Calculations on HfO₂ in the polar orthorhombic phase after addition of 2 Si and removal of 2 Hf and 1 O (q = +2, structure 415781) with PBEsol yield an energy from the start of -0.16 eV.